According to DFT (PBE), NbTcSb (F-43m) has an energy of formation of -0.04 eV per atom. According to DFT (r2SCAN), YTiO3I (C2/m) has an energy of formation of -3.17 eV per atom. According to DFT (r2SCAN), Ta₂As (No. 129) has an energy of formation of -0.41 eV per atom. According to DFT (r2SCAN), Pt₅Si₂ (No. 139) has an energy of formation of -0.67 eV per atom.